Cd2HgZnS4 [P3m1] | PBEsol (remark: doubtful: it includes the strain energy of another functional's geometry) | enthalpy of formation: -0.6 eV/atom